Simulation summary

| crystal | space group | case | functional | lattice energy in HSE06+MBD [kJ/mol] |
|---|---|---|---|---|
| cyanogen | Pbca, #61 | scheme: MBD, parts: molecules | HSE06+MBD (on r²SCAN+rVV10's structures) | 31.4 |